First-principles data

Formula & Space group & System & Functional & Calculated E_gap [eV] & lab value \\
\hline
HfSiO4 & I41/amd & - & DFT (PBEsol) & 5.15 & HfSiO4 (amorphous): band gap = 6.0 eV \\
α-HgI2 & P42/nmc & sheet, 3 layers & r²SCAN+D3(BJ) & 1.73 & bulk HgI2 (P42/nmc): band gap = 2.15 eV (298 K) \\
(110) AgCuZn2 surface & #123 & film 8.5 angstroms in thickness & PBE+D3 & 0.00 & - \\
GeBi2Se2Te2 & #160 & isolated sheet, 1-layer & rev-vdW-DF2 & 0.49 & - \\